| compound | symmetry | case | lab value | theory | remark | surface formation energy [J/m2] |
|---|---|---|---|---|---|---|
| ArHgXe34 | P-6m2 | (11-20) surface | - | r²SCAN+rVV10 | - | 0.07 |
| CsLa2Y2Te5 | R-3m | (0001) surface | - | r²SCAN+rVV10 | - | 0.43 |
| Rh3In3Bi4 | Im-3m | (3 3 2) surface | - | r²SCAN+rVV10 | - | 0.69 |
| beta-TaON | - | (0 1 1) surface | - | r²SCAN | - | 1.84 |
| Bi4Te3Se3 | R3m | (11-20) surface | - | r²SCAN+rVV10 | - | 0.57 |
| KCuMgSnS4 | P3_1 | (10-11) surface | - | r²SCAN | - | 0.42 |
| CoTe3 | Pnnm | (1 0 0) surface, NSP calculation | - | r²SCAN+rVV10 | - | 0.56 |
| BaB2O4 | R3c | (10-14) surface | - | r²SCAN+rVV10 | - | 0.57 |
| ordered Na0.5Li0.5F | P4/mmm | (0 0 1) surface | - | r²SCAN | perhaps lowered by a distortion | 0.37 |
| Ba16TiOsW6O40 | P1 | (0 0 1) surface | - | r²SCAN | may be polar | 0.58 |
| Ti8C3N4 | I4/mmm | (0 0 1) surface | - | r²SCAN | - | 1.78 |
| Li6MgZnP | P3m1 | (01-11) surface | - | r²SCAN | - | 0.55 |
| C | Immm | (112) surface | C (graphite, P63/mmc): mean surface energy 0.11 J/m² (powder) | r²SCAN+rVV10 | - | 0.12 |
| HoScB4 | P6/mmm | (10-11) surface | - | r²SCAN | - | 2.50 |
| Ti2Os | P-3m1 | (01-12) surface | - | r²SCAN | - | 2.36 |
| SrBiSbO6 | P312 | (0001) surface | - | r²SCAN | perhaps lowered by a distortion | 1.62 |